When Ba₄SO₃ (Cmce) is calculated with DFT (PBEsol), the energy of mixing ΔE_mix (reference states: BaO and BaS, both in space group P63/mmc) is 106.3 meV atom⁻¹ and the hole effective mass (harmonic mean over directions) is 0.616 m_0.